Computed values

Compound; Symmetry; Theory; V/N [Å^3/atom]
trigonal BaAlO4B; P3; PBEsol; 13.8